Simulation summary

Compound  Symmetry  System  Theory  Result
Bi2NiRuO8  Cmmm  -  r²SCAN+U  dE_g/dP 22.7 meV/GPa; calculated derivative of the band gap with respect to ln V -3.55 eV; calculated dE_g^dir/d ln V -3.12 eV; log-log slope of magnetic moment versus volume 0.86; B 157 GPa
Ba5Mo2O10  Cc  -  r²SCAN+U  ⟨V_Bader⟩(Ba) 23.9 Å^3; ⟨V_Bader⟩(Mo) 9.3 Å^3; ⟨V_Bader⟩(O) 14.7 Å^3
Ca3In2N4  C2/c  -  r2SCAN meta-GGA  heat of formation -0.63 eV per atom
C4H12F2Ga2N2O8P2  P-1  -  r²SCAN+rVV10 shifted to the HSE06 gap  direct absorption edge (α = 1 μm⁻¹) 7.69 eV; calculated optical absorption onset relative to E_g 0.85 eV; direct absorption edge (α = 10 μm⁻¹) 8.32 eV; optical absorption coefficient for vertical transitions at a wavelength of 589 nm 0.00 per μm; ideal solar cell efficiency η (thickness L = 0.5 μm, direct absorption) 0.0 %
TlNpSnBr6  P-31c  Sn-119 Mossbauer data  r2SCAN meta-GGA  Sn isomer shift relative to CaSnO3 or SnO2 4.24 mm/s; quadrupolar splitting for Sn -0.01 mm/s; principal EFG component V_zz at the Sn site 0.121 ×10²¹ V/m²; η_Q(Sn) 0.00
Ca3WO6  R-3  -  r²SCAN + SOC  energy separation of the spin-split valence bands 0.00 meV; spin-splitting coefficient α_VB 0.00 eV Å; spin splitting of the conduction band 0.00 meV; CB spin-splitting coefficient α 0.00 eV Å
C13H16N2S  P-1  -  HSE06 hybrid DFT  calculated E_g (direct) 4.37 eV; calculated band gap with SOC 4.30 eV
Ba2HfO4  I4/mmm  -  r2SCAN meta-GGA  elastic stiffness constant C11 242 GPa; elastic stiffness constant C12 59.9 GPa; elastic stiffness constant C13 69.0 GPa; elastic stiffness constant C33 200 GPa; elastic stiffness constant C44 45.9 GPa; elastic stiffness constant C66 68.3 GPa